DFT results

## Zr2Os3Ir (P63/mmc)
DFT (r2SCAN) results
mass per unit volume: 15.62 g/cc
formation energy with respect to competing phases: 10 meV atom⁻¹
cohesion energy: 7.67 eV atom⁻¹
N(EF): 0.50 per eV per atom

## ordered Ba0.75Ca0.25Tb2PdO5 (I4/m, No. 87)
DFT (r2SCAN) results
mass per unit volume: 8.25 g/cc

## Ba2P7Cl (P2_1/m, No. 11)
r2SCAN+rVV10 results
mass per unit volume: 3.47 g/cc
formation energy with respect to competing phases: -12 meV atom⁻¹
cohesion energy: 4.06 eV atom⁻¹

## La2TeBr2 (R-3m, No. 166)
r2SCAN+rVV10 results
mass per unit volume: 5.48 g/cc
formation energy with respect to competing phases: 37 meV atom⁻¹
cohesion energy: 4.71 eV atom⁻¹
N(EF): 0.47 per eV per atom

## NbCsO3 (P-1, No. 2)
r2SCAN+rVV10 results
mass per unit volume: 4.64 g/cc
cohesion energy: 5.98 eV atom⁻¹

## Mo2Y3Si3 (P6_3/mcm, No. 193)
DFT (r2SCAN) results
mass per unit volume: 5.87 g/cc
formation energy with respect to competing phases: 151 meV atom⁻¹
cohesion energy: 5.23 eV atom⁻¹
N(EF): 0.50 per eV per atom

## Ca2PCl (C2/c)
r2SCAN+rVV10 results
mass per unit volume: 2.46 g/cc
formation energy with respect to competing phases: -29 meV atom⁻¹
cohesion energy: 4.30 eV atom⁻¹

## MoTiS (P4/nmm, No. 129)
rev-vdW-DF2 results
mass per unit volume: 6.15 g/cc
formation energy with respect to competing phases: 128 meV atom⁻¹
N(EF): 0.43 per eV per atom